compound & symmetry & case & method & result \\
\hline
Mo$_{3}$Al$_{8}$ & C2/m, #12 & Sn$_{\mathrm{Al}}$ (site 2 of 4), 1 in 24 & AM05 & electronic density of states near the Fermi level (within about 0.4 eV) 0.233 states/eV per atom \\
FeRu$_{2}$Sn$_{3}$ & Imma, #74 & - & DFT (PBEsol) & electronic density of states near the Fermi level (within about 0.4 eV) 0.646 states/eV per atom; spin polarization near the Fermi level -32.50 %; max. Γ phonon freq. (computed cell) 253.9 cm⁻¹; largest local spin magnetic moment μ$_{spin}$ 2.580 μ_B; energy of mixing ΔE$_{mix}$ (reference states: FeSn and RuSn, both in space group P6/mmm) -82.92 meV atom⁻¹ \\
CsCl-type RuSi & Pm-3m & Pb substituting for Ru, 25% Pb & SCAN+rVV10 & electronic density of states near the Fermi level (within about 0.4 eV) 0.380 states/eV per atom \\
LaZn$_{2}$GaGe & Cmme, #67 & Al$_{\mathrm{Ge}}$, 1 in 6 & SOGGA & electronic density of states near the Fermi level (within about 0.4 eV) 0.258 states/eV per atom \\
Fe$_{2}$PdAl$_{2}$B$_{2}$ & Cmmm, #65 & V$_{\mathrm{B}}^{0}$, 35-atom cell & HISS & electronic density of states near the Fermi level (within about 0.4 eV) 0.182 states/eV per atom; spin polarization near the Fermi level 7.31 %; largest local spin magnetic moment μ$_{spin}$ 2.124 μ_B \\
V$_{2}$Ir$_{3}$Zn & P4/mmm, #123 & - & r²SCAN+SOC & electronic density of states near the Fermi level (within about 0.4 eV) 0.831 states/eV per atom \\
Ca2AgCu3Sn4 & P-4m2 & neutral Ca vacancy, 30-atom cell & DFT (r2SCAN) & electronic density of states near the Fermi level (within about 0.4 eV) 0.422 states/eV per atom \\
In$_{2}$B$_{2}$As$_{3}$Sb & Cm, #8 & In$_{\mathrm{Sb}}^{0}$, 48-atom cell & DFT (PBEsol) & electronic density of states near the Fermi level (within about 0.4 eV) 0.181 states/eV per atom \\
ScS & P6$_{3}$/mmc, #194 & - & optB88-vdW & electronic density of states near the Fermi level (within about 0.4 eV) 0.602 states/eV per atom \\
Sc$_{2}$Sn$_{3}$Bi & I4$_{1}$/amd, #141 & - & hybrid DFT (HSE06) & electronic density of states near the Fermi level (within about 0.4 eV) 0.389 states/eV per atom \\
Sc$_{4}$Ge$_{2}$O & I4/mmm, #139 & Bi$_{\mathrm{Ge}}$, 1 in 10 & hybrid DFT (HSE06) & electronic density of states near the Fermi level (within about 0.4 eV) 0.595 states/eV per atom \\
Zr5Ru6Al & Immm & - & rev-vdW-DF2 & electronic density of states near the Fermi level (within about 0.4 eV) 0.303 states/eV per atom \\
HfCoAl$_{5}$ & P4/mmm, #123 & V$_{\mathrm{Co}}^{0}$, 28-atom cell & DFT (LDA) & electronic density of states near the Fermi level (within about 0.4 eV) 0.366 states/eV per atom \\
2H-NbS$_{2}$ & P6$_{3}$/mmc, #194 & Ca$_{\mathrm{Nb}}$, 1 in 8 & rev-vdW-DF2 & electronic density of states near the Fermi level (within about 0.4 eV) 0.600 states/eV per atom \\
RuSnSe & P21/c & - & DFT (PBEsol) & electronic density of states near the Fermi level (within about 0.4 eV) 0.724 states/eV per atom; Voigt–Reuss–Hill shear modulus 39.79 GPa; polycrystalline Young's modulus (Hill) 107.2 GPa; ν (Hill average) 0.346; longitudinal sound velocity v$_{l}$ (polycrystalline) 4.509 km/s; shear sound speed (polycrystalline) 2.187 km/s \\
Ca$_{2}$CoSn$_{8}$ & P4/mmm, #123 & V$_{\mathrm{Sn}}^{0}$ (site 2 of 3), 33-atom cell & DFT (r2SCAN) & electronic density of states near the Fermi level (within about 0.4 eV) 0.462 states/eV per atom \\